DFT results

## monoclinic CoLiP₂O₇ in C2, No. 5
r2SCAN+U results
density: 3.49 g/cm³
energy above competing phases: 10 meV/atom

## I in I4/mmm
r2SCAN+D3 results
density: 4.47 g/cm³
energy above competing phases: 189 meV/atom
states at Fermi level: 1.53 per eV per atom
observed: I (Cmce): density 4.942 g/cm³ (288 to 293 K)

## tetragonal NiTi₂Si₂ in P4/mbm, No. 127
DFT-r2SCAN results
density: 5.09 g/cm³
energy above competing phases: 75 meV/atom
cohesive energy: 5.43 eV/atom
states at Fermi level: 0.51 per eV per atom

## orthorhombic CuTe₂Cl in P2₁2₁2, No. 18
r2SCAN+rVV10 results
density: 5.17 g/cm³
energy above competing phases: 21 meV/atom
cohesive energy: 2.96 eV/atom

## NaNiO2 in Imma
r2SCAN+U results
density: 4.87 g/cm³
energy above competing phases: 57 meV/atom
states at Fermi level: 0.39 per eV per atom
observed: NaNiO2 (monoclinic low-temperature form, C2/m): density 4.72 g/cm³

## tetragonal ZrSr₂GeO₆ in I4/m, No. 87
DFT-r2SCAN results
density: 5.82 g/cm³
cohesive energy: 6.07 eV/atom

## ScGaAl2O6 in R3
DFT-r2SCAN results
density: 4.65 g/cm³
energy above competing phases: 52 meV/atom
cohesive energy: 6.20 eV/atom

## orthorhombic Tl₁₁Cd₂Rb₅ in Amm2, No. 38
DFT-r2SCAN results
density: 7.28 g/cm³
energy above competing phases: -18 meV/atom
cohesive energy: 1.76 eV/atom
states at Fermi level: 0.25 per eV per atom

## orthorhombic TaCsS₃ in Pnma, No. 62
r2SCAN+rVV10 results
density: 4.73 g/cm³
energy above competing phases: -44 meV/atom
cohesive energy: 5.04 eV/atom

## monoclinic Fe₂Na₃SbO₆ in C2/m, No. 12
r2SCAN+U results
density: 4.84 g/cm³
energy above competing phases: -13 meV/atom

## tetragonal AuPd₈ in I4/mmm, No. 139
DFT-r2SCAN results
density: 12.70 g/cm³
energy above competing phases: 7 meV/atom
cohesive energy: 4.04 eV/atom
states at Fermi level: 1.53 per eV per atom

## triclinic TiLiRbF₆ in P-1, No. 2, no spin
r2SCAN+U results
density: 2.80 g/cm³

## tetragonal Rh₂SrGe₂ in I4/mmm, No. 139
DFT-r2SCAN results
density: 7.64 g/cm³
energy above competing phases: -111 meV/atom
cohesive energy: 4.93 eV/atom
states at Fermi level: 0.27 per eV per atom

## tetragonal Be₂CuCo₃Si₂ in P-4m2, No. 115
DFT-r2SCAN results
density: 6.65 g/cm³
energy above competing phases: 59 meV/atom
cohesive energy: 4.72 eV/atom
states at Fermi level: 0.30 per eV per atom

## cubic InBa₃N in Pm-3m, No. 221
r2SCAN+rVV10 results
density: 5.22 g/cm³
energy above competing phases: 69 meV/atom
cohesive energy: 3.37 eV/atom
states at Fermi level: 0.71 per eV per atom

## Yb2VO4 in I41/acd
r2SCAN+U results
density: 9.01 g/cm³
energy above competing phases: 57 meV/atom
states at Fermi level: 1.41 per eV per atom

## orthorhombic SnCa₂ in Pnma, No. 62
DFT-PBE results
density: 3.43 g/cm³
energy above competing phases: -53 meV/atom
cohesive energy: 2.98 eV/atom
states at Fermi level: 0.03 per eV per atom
observed: density 3.47 g/cm³ (single crystal, 273 K)

## Cu3O4 in Pnnm
DFT-r2SCAN results
density: 5.35 g/cm³
energy above competing phases: 49 meV/atom
cohesive energy: 3.91 eV/atom
states at Fermi level: 0.20 per eV per atom

## orthorhombic FeCsO₂ in Ima2, No. 46
r2SCAN+rVV10 results
density: 5.08 g/cm³
cohesive energy: 4.69 eV/atom

## rhombohedral AgNa₂SbI₆ in R3, No. 146
DFT-r2SCAN results
density: 4.61 g/cm³
energy above competing phases: 30 meV/atom
cohesive energy: 2.29 eV/atom

## ZrV2N2 in P-421m
DFT-PBE results
density: 6.48 g/cm³
energy above competing phases: 96 meV/atom
cohesive energy: 6.69 eV/atom
states at Fermi level: 0.61 per eV per atom

## cubic PaNS in P2₁3, No. 198, no spin
r2SCAN+rVV10 results
density: 8.42 g/cm³
cohesive energy: 6.92 eV/atom

## orthorhombic Eu(OH)₂·H₂O in Pmc2₁, No. 26
DFT-r2SCAN results
density: 4.58 g/cm³
energy above competing phases: -2 meV/atom
cohesive energy: 4.11 eV/atom
states at Fermi level: 0.07 per eV per atom
observed: Eu(OH)2(H2O) (phase not stated): density 4.67 g/cm³

## orthorhombic CrHfB₄ in Cmmm, No. 65
DFT-PBE results
density: 8.50 g/cm³
energy above competing phases: 35 meV/atom
cohesive energy: 6.60 eV/atom
states at Fermi level: 0.30 per eV per atom

## orthorhombic VMgSiO₄ in Cmcm, No. 63
r2SCAN+U results
density: 3.69 g/cm³
energy above competing phases: 75 meV/atom

## KNiF2 in P4/mmm
DFT-r2SCAN results
density: 3.81 g/cm³
energy above competing phases: 338 meV/atom
cohesive energy: 3.87 eV/atom

## triclinic Al₃MgSiN₅ in P1, No. 1
DFT-r2SCAN results
density: 3.22 g/cm³
energy above competing phases: 15 meV/atom
cohesive energy: 5.62 eV/atom

## triclinic Bi₃Na₇O₁₀ in P-1, No. 2
DFT-r2SCAN results
density: 5.99 g/cm³
energy above competing phases: 12 meV/atom
cohesive energy: 3.64 eV/atom

## trigonal Fe₂O₃ in P-31c, No. 163
r2SCAN+U results
density: 5.21 g/cm³
energy above competing phases: 38 meV/atom
observed: Fe2O3 (α (hematite), R-3c): density 5.26 g/cm³

## orthorhombic Ga₆Fe₆Zr in Immm, No. 71
DFT-r2SCAN results
density: 7.75 g/cm³
energy above competing phases: -27 meV/atom
cohesive energy: 4.17 eV/atom
states at Fermi level: 0.37 per eV per atom

## Zr2NTe2 in P-3m1
vdW-DF-cx results
density: 7.21 g/cm³
energy above competing phases: 117 meV/atom
states at Fermi level: 0.43 per eV per atom

## rhombohedral VTiCl₆ in R-3, No. 148
r2SCAN+U results
density: 2.91 g/cm³
energy above competing phases: 76 meV/atom